Simulation summary

Calculations on PdPtAg [P3m1, trigonal] with DFT-r2SCAN yield a Fermi-level DOS including spin-orbit effects of 0.96 per eV per atom.